Computed values

Compound & Functional & Remark & Result \\
\hline
cyclo-C(CH₂CH₃)CH₂CH₂CH₂CH₂ adsorbed on Ru(10-15) & rev-vdW-DF2 & this method missed its lab check & formation energy (against CH4(g) and H2(g)) 3.85 eV \\
MoCl₂/Mo(321) & rev-vdW-DF2 & this method missed its lab check; some starts fell apart, so it may be short-lived & formation energy (against Mo(s), HCl(g) and H2(g)) -3.90 eV \\